Crystal & Space group & System & Functional & Result \\
\hline
TlBiS2 & R-3m, #166 & Sn_Bi & r2SCAN+rVV10 with HSE06 band edges & zero phonon line (electron capture at charge 0) 0.46 eV; relaxation energy (electron capture at charge 0) 0.42 eV; mean phonon energy (electron capture at charge 0) 24 meV; lower bound on the Huang Rhys factor (electron capture at charge 0) 17.4; classical barrier to nonradiative capture (electron capture at charge 0) 0.00 eV \\
Cu2ZnSnSe4 & I-42m, #121 & Sb_Sn & r2SCAN with HSE06 band edges & zero phonon line (hole capture at charge 0) 0.41 eV; relaxation energy (hole capture at charge 0) 0.17 eV; mean phonon energy (hole capture at charge 0) 19 meV; lower bound on the Huang Rhys factor (hole capture at charge 0) 8.5; classical barrier to nonradiative capture (hole capture at charge 0) 0.09 eV; emission peak if radiative (hole capture at charge 0) 0.25 eV \\
2H-YCuO2 & - & Zr_Y, optimal growth conditions for forming the defect & r2SCAN with HSE06 band edges & formation energy with Fermi level in mid gap 1.68 eV \\
Si & - & argon diffusing interstitially, neutral charge state & HSE06 & migration barrier (in all three dimensions) 1.27 eV \\
MgCdZn2O4 & I-42m, #121 & (001) surface plane, top layer half a layer of Zn, then 2 O, from the bulk band edges & HSE06 & electron affinity 3.95 eV \\
beta-VO(SO4) & Pnma & (101) surface, ending in O over V, from the bulk band edges & HSE06 & ionization potential 8.99 eV \\
Rh3PdIn4 & R-3m, #166 & (0001) surface plane, top layer half a layer of Pd, then In & r2SCAN & surface energy 1.12 J/m² \\
Ta2GaC & R3m & (10-11) surface, ending in Ta over Ga & r2SCAN & work function 3.99 eV \\